hybrid DFT (HSE06) run on InAl3B2As6 [No. 1], Ga replacing Al (site 2 of 3), 1 in 6 (remark: doubtful: it includes the strain energy of another functional's geometry) finished: substitution energy = 0.34 eV
hybrid DFT (HSE06) run on BaPtGe3 [No. 107], (100) facet, 4.6 Å film (remark: doubtful: it includes the strain energy of another functional's geometry) finished: surface energy = 0.78 J/m2
DFT (r2SCAN) run on TlFeS2 [No. 12], neutral Tl self-interstitial, 32-atom cell finished: spin polarisation near the Fermi level = 81.75 %, net spin moment of the cell = 25 μB, largest spin moment on one atom = 2.779 μB
vdW-DF-cx run on LaAuSi [No. 194], neutral La self-interstitial, 24-atom cell, from the pure elements (remark: doubtful: it includes the strain energy of another functional's geometry) finished: formation energy = 1.69 eV
hybrid DFT (HSE06) run on orthorhombic beryllium silicon nitride, Pd replacing Be, 1 in 8 finished: lattice constant a = 5.016 Å, lattice constant b = 5.871 Å, lattice constant c = 4.715 Å, mean distance from the doped site to its 4 nearest neighbours = 2.085 Å, change in volume per atom = 4.793 %
DFT (PBEsol) run on Sc2CoSi2 [No. 12] finished: density of states within about 0.4 eV of the Fermi level = 0.690 states/eV per atom
EAM (force field) run on W6Mo [No. 139] finished: bulk modulus = 299 GPa
DFT (r2SCAN) run on Ga3AsSb2 [No. 25], neutral As antisite on the Sb site (site 3 of 3), 24-atom cell finished: mean outward shift of the defect site's first shell of neighbours = -0.134 Å, largest shift of a host atom = 0.145 Å
MS2 run on Yb4As3 [I-43d], Sr substituting for Yb, 1 in 16 (remark: doubtful: it includes the strain energy of another functional's geometry) finished: substitution energy = 0.46 eV
DFT (PBEsol) run on Y4RuPt3 [No. 123] finished: density of states within about 0.4 eV of the Fermi level = 0.453 states/eV per atom
r2SCAN+D3(BJ)-ATM run on RuIrCu [No. 129] finished: density of states within about 0.2 eV of the Fermi level = 0.693 states/eV per atom
DFT (r2SCAN) run on Zr2TiAl [Fm-3m], (110) surface, 4.8 Å film finished: theoretical band gap = 0.00 eV
DFT (r2SCAN) run on Ta3Si2 [No. 127], neutral Ta antisite on the Si site, 30-atom cell, Si-rich finished: formation energy = 4.70 eV
TM run on BaSrMgTaO6 [F-43m] finished: density of states within about 0.4 eV of the Fermi level = 0.674 states/eV per atom
HSEsol run on β-zinc pyrovanadate [No. 12], Co replacing vanadium, 16.7% Co (remark: doubtful) finished: theoretical widest gap near the Fermi level = 1.097 eV
DFT (PBEsol) run on CsRb2Ag3Bi2 [R-3m], Pt substituting for Ag, 1 in 12 finished: substitution energy = 0.59 eV